Calculated properties

## monoclinic Ga₂O₃, Be_Ga-Ca_Ga associate, defect charge 0, Ga_6c and Ga_4c sites, C1 point symmetry
DFT (r2SCAN) results
⟨d(Be–O)⟩ over 2 O neighbors of the defect Be: 1.570 angstrom
O-O bond distance at the defect site: 1.509 angstrom
net integrated spin magnetization: 0 μB